DFT results

crystal & space group & functional & remark & energy of mixing from FeNi2O4 and FeCo2O4 in the Fd-3m structure [meV/atom] \\
\hline
Fe2CoNi3O8 & R-3m & PBEsol & doubtful: the cell and its end members may not have kept one structure & -105.4 \\